Simulation summary

ordered ZnS0.5Se0.25Te0.25 (#156) (P3m1-type order, 30% pairs of dissimilar atoms) was studied in Stillinger-Weber (force field), where its E_rel (reference: P3m1 ordering, 20% unlike pairs) equals 1.738 meV atom⁻¹.